| Crystal | Symmetry | Method | Width of the hyperbolic frequency range [eV] | Mean imaginary part of the interband dielectric function from 800 to 2500 nm |
|---|---|---|---|---|
| CaMnRuO6 | P312 | r2SCAN+U | 0.00 | 3.1 |
| ScMnRu2 | P4/mmm | r²SCAN | 0.00 | 35 |
| Y2Cu4Ga3Ge | P-4m2 | r²SCAN | 0.00 | 29 |
| V2WRh5 | Pbam | r²SCAN | 0.00 | 87 |